Simulation summary

Crystal; Symmetry; Functional; Remark; Result
TiRh2Zn; P4/mmm; r²SCAN; doubtful; "Drude plasma energy (along c) 1.184 eV; resistivity times mean free path, ρλ (along c) 106.4 10⁻¹⁶ Ω m²"
CaRh2GaGe; I4mm; r²SCAN; -; resistivity times mean free path, ρλ (along c) 11.69 10⁻¹⁶ Ω m²
Pb2GeSn; P-4m2; r2SCAN+rVV10; -; "density of states within about 0.2 eV of the Fermi level 0.168 states/eV per atom; mean Fermi velocity 6.731 10⁵ m/s"
Hg4ZnS2Te3; R3m; PBE0; -; calculated band gap 0.46 eV
Ta7Pt; I4/mmm; BLYP; -; density of states within about 0.2 eV of the Fermi level 0.741 states/eV per atom
Si5C4Ge; Cm; PET-OMAD-S (machine-learned potential); -; lowest optical phonon at the zone centre (negative if imaginary) 134.6 cm⁻¹
TiNbMoAl; P4mm; HSEsol; -; "density of states within about 0.2 eV of the Fermi level 0.312 states/eV per atom; mean Fermi velocity 3.428 10⁵ m/s"
CsRbPdH2; R3m; N12; -; hole mass (harmonic mean over directions) 3.214 m_e